Calculated properties

* the aqueous conversion of [Mo(C4H3O6)(OH)(H2O)2] (octahedral, triplet, ligand bound by 1 alcohol O and 2 carboxyl O, protonated at alcohol O) to [Mo(C4H4O6)(OH)2(H2O)] (octahedral, triplet, ligand bound by 1 alcohol OH and 2 carboxyl O, protonated at alcohol O and coordinated alcohol O), balanced by liquid water; ligand, in any protonation state: L-tartrate: r2SCAN-D4/SMD//B3LYP-D4 with no outer waters (remark: not checked against measurements) standard ΔG at 25 °C 12.9 kJ/mol
* rutile SnO2, Sb_{Sn}–Zn_{Sn} complex, charge 0, spin 1/2, about Cs symmetry, nucleus: O with 2 Sn at 2.13 to 2.16 Å and 1 Zn at 2.27 Å, with the most spin: DD-PBE0 on HSE06 geometries ¹⁷O Fermi contact term -50.9 MHz, ¹⁷O anisotropic hfi parameter (A∥ − a)/2 -133 MHz, CQ(¹⁷O) -14.0 MHz, local spin population from Voronoi analysis 0.918 electrons
* Si, Bi_{Si}–Si_{i} complex, net magnetization 0 μB (q = +1), 1 μB (q = 0), metastable geometry for q = 0: r²SCAN (remark: such energies were too low in their lab check) vertical photoionisation energy for electron release from charge state 0 0.26 eV, photon energy of vertical emission on hole capture at charge 0, if radiative 0.51 eV
* HCl-exposed β-Si3N4(0001) with 6.0 OH/nm² and 6.0 NH/nm², after 2.7 HCl/nm² had adsorbed, periodic surface cell, 1.50 nm² in area: r2SCAN+rVV10 (remark: a rebuilt layer, which a real surface needn't reach; from a provisional projection; the starting surface has a lower form) back-bond strength as mean ICOHP before modification, N–Si bonds that stay intact at surface N bonding to 1 added H -8.25 eV, average N-Si back-bond ICOHP after surface modification (unbroken bonds, surface N with 1 added H) -8.70 eV
* amorphous In-Zn oxide (In:Zn = 1:5), O atom (bonded to 4 Zn; 2.88 Å from the defect) at an O vacancy holding two H (charge +2; as one H on metal and a hydroxyl; the missing O was bonded to 4 Zn; nearest metals Zn at 1.7 Å, Zn at 2.0 Å, Zn at 2.2 Å, Zn at 2.6 Å and In at 3.1 Å): r²SCAN (remark: such values missed their lab check; a learned potential made the glass; includes a lasting rearrangement of the glass) C_Q(¹⁷O) 3.90 MHz, ηQ 0.26
* amorphous SiO2 with 4.1 OH per nm², band of the antisymmetric C-H stretch of CH2 bonded to C and N (one mode per cell) at the reacting site after the step O-H* + (O)2Hf(NEtMe)2* → (O)3Hf(NEtMe)* + HNEtMe (earlier: Hf(NEtMe)4 binds at O-H and loses NEtMe as HNEtMe, then the grafted group loses NEtMe as HNEtMe to another O-H), 1.5 nm² cell: r2SCAN+rVV10 (remark: such values missed their lab check in r2SCAN+rVV10; one small patch, and a learned potential made the glass; the product may have lower forms) harmonic normal-mode frequency 3030 cm⁻¹, anharmonic wavenumber ν̃_anh (Morse approximation) 2895 cm⁻¹, harmonic frequency with H replaced by D 2244 cm⁻¹
* the reaction CH2OH* → CH2* + OH* on Si-terminated ZrSi2(021) (axes c < a < b): RPBE//rev-vdW-DF2 Ea from the adsorbed reactant 1.05 eV
* cubic InP [F-43m], interstitial fluorine at the 30° Shockley partial with an indium core, Burgers vector 1/6⟨112⟩, line along ⟨110⟩, glide plane (111), core structure: glide set, with its core atoms paired along the line, one defect per 16.7 Å of line: r²SCAN (remark: this method missed its lab check in Si; includes the potential of a charged line, which depends on the cell) dislocation binding energy (positive = attractive), EF at 65% of the gap above the VBM, charge +1 at the core and -1 in the bulk 1.39 eV, binding energy to the dislocation in charge state +1 (positive = attractive) 2.73 eV